First-principles data

r²SCAN run on La5Rh15B4 (P4/mmm) (remark: the magnetic order is undecided) finished: magnetic moment = 0.05 μB per atom
r²SCAN+rVV10 run on ScInTe2 (R-3m) finished: magnetic moment = 0.00 μB per atom
r²SCAN+rVV10 run on CaAl2O4 (P21/m) finished: magnetic moment = 0.00 μB per atom
r²SCAN run on barytocalcite BaCa(CO3)2 finished: magnetic moment = 0.00 μB per atom
r²SCAN run on TiV2C3 (Immm) finished: magnetic moment = 0.00 μB per atom
r²SCAN+rVV10 run on AgAlSnTe4 (I-4) finished: magnetic moment = 0.00 μB per atom
HSE06 run on Mn2FeTi3(PO4)6 (R3) finished: magnetic moment = 0.39 μB per atom
r²SCAN+rVV10 run on Cd4TeSeS2 (I-42m) finished: magnetic moment = 0.00 μB per atom
HSE06 run on Ca3V2O7 (Cmc21) (remark: the magnetic order is undecided) finished: magnetic moment = 0.17 μB per atom
HSE06 run on Sn2O3 (R-3) finished: magnetic moment = 0.00 μB per atom
r²SCAN+rVV10 run on Rh4Zn3As (P4/mmm) finished: magnetic moment = 0.00 μB per atom
r²SCAN+rVV10 run on Cd5TeS4 (P3m1) finished: magnetic moment = 0.00 μB per atom